r2SCAN gives Ca1 Pb1 [P4/mmm] an average DOS within approximately ±0.2 eV of the Fermi level of 0.350 states/eV per atom. r2SCAN gives the (110) face of Co4 Mn1 [I4/m] (11.6 Å film) an average DOS within approximately ±0.2 eV of the Fermi level of 0.728 states/eV per atom, a spin polarisation in the vicinity of the Fermi level of -58.99 % and a maximum atom-resolved spin moment of 3.566 μ_B. LDA predicts that the (0001) surface of Mn3Co [P63/mmc] (3.9 Å film) has an average DOS within approximately ±0.2 eV of the Fermi level of 1.500 states/eV per atom. HSE06 gives a (111)-oriented slab of Pb3 Yb1 (about 8 Å thick, with Pd for the outermost Pb) (remark: doubtful) an average DOS within approximately ±0.2 eV of the Fermi level of 0.384 states/eV per atom.